Simulation summary

When RuIrNiCu (space group Pmm2) (-1% uniaxial strain along [100]) is calculated with GGA-PBE, the theoretical band gap is 0.00 eV.
When monoclinic MgZnO$_{2}$ (space group Cm) (+1.5% shear strain between [100] and [010]) is calculated with rigid-ion Morse (force field), the strain energy per atom is 0.335 meV atom⁻¹ and the shearing stress (τ) is 0.605 GPa.
We ran GGA-PBEsol on ZnCdSe2 (space group R3m) and found that its volume is 25.2 A^3/atom.
When orthorhombic titanium monosilicide (TiSi) (space group Cmmm) (+3% biaxial strain in the (001) plane, other dimensions held) is calculated with r²SCAN, the lowest zone-center optical phonon frequency (negative if imaginary) is 120.6 1/cm.
We ran PW91 on cubic CsMnH$_{3}$ (space group Pm$\bar{3}$m) and found that its maximum site-projected spin moment is 4.172 Bohr magnetons.
When tetragonal TaIrCo$_{2}$ (space group P4/mmm) is calculated with GGA-PBE, the D(E) averaged from about 0.2 eV below to about 0.2 eV above E$_{F}$ is 0.819 states/eV per atom, the mean magnitude of the group velocity on the Fermi surface is 2.990 10⁵ m/s, the shear modulus (VRH average) is 153.1 GPa, the VRH Young's modulus is 386.4 GPa, the single-crystal elastic constant C11 is 423.4 GPa and the single-crystal elastic constant C12 is 231.0 GPa.
We ran TPSS on AlTaSe4 (space group P-6m2) (remark: doubtful) and found that its D(E) averaged from about 0.4 eV below to about 0.4 eV above E$_{F}$ is 0.683 states/eV per atom.
When rhombohedral TiInO$_{3}$ (space group R3c) is calculated with MACE-MPA-0 (machine-learned potential), the volume is 11.8 A^3/atom.
When goethite (HFeO2) (space group Pnma) (+3% biaxial strain in the (010) plane) is calculated with GGA-PBE, the electron effective mass m* is 2.21 m_0.
We ran GGA-PBEsol on HfZrGe2O8 (space group I-4) and found that its electron effective mass m* is 0.80 m_0.
When tetragonal manganese(II) chloride (MnCl$_{2}$) (space group P4$_{2}$/nmc) is calculated with PBE0 (remark: not the ground state), the maximum site-projected spin moment is 4.546 Bohr magnetons.
When B2 MgLa is calculated with AM05, the theoretical band gap is 0.00 eV. As measured, MgLa (Pm-3m) has a band gap of 0 eV (a metal, no gap).
We ran GGA-PBEsol on monoclinic WMo$_{5}$ (space group P2/m) (-1% uniaxial strain along [100]) and found that its theoretical band gap is 0.00 eV.
We ran GGA-PBEsol on antiperovskite Y$_{3}$InC (-1.2% biaxial strain in the (110) plane) (remark: without LO-TO splitting) and found that its highest-frequency Γ mode without LO–TO splitting is 341 1/cm.
When trigonal YInN$_{2}$ (space group P$\bar{3}$m1) is calculated with GGA-PBEsol, the crystal density is 7.161 g/cm³, the mean nearest-neighbour (NN) spacing is 2.372 angstrom, the a-axis length is 3.381 angstrom, the c-axis lattice parameter is 16.29 angstrom and the ⟨d$_{NN}$⟩ (In site, 6-fold coordination) is 2.359 angstrom.
We ran LDA on tetragonal Ni$_{12}$LiAl$_{3}$ (space group P4/mmm) and found that its D(E) averaged from about 0.4 eV below to about 0.4 eV above E$_{F}$ is 1.046 states/eV per atom, its spin polarisation in the vicinity of the Fermi level is -22.29 % and its maximum site-projected spin moment is 0.418 Bohr magnetons.